DFT results

* Ge(111) with one chemisorbed chlorine atom on every atop site, recoil ejection of GeCl from the surface, GeCl with 3 Ge-Ge bonds to the surface given 5.81 eV of translational energy straight out along the normal, its Ge starting 2.16 Å under the highest atom, single run in a 1.25 nm² cell at 0 K: r2SCAN molecular dynamics force pulling the GeCl fragment back toward the surface at 181.24 fs 0.43 eV/Å, force pulling the GeCl fragment back toward the surface at 221.42 fs 0.35 eV/Å, force pulling the GeCl fragment back toward the surface at 261.61 fs 0.25 eV/Å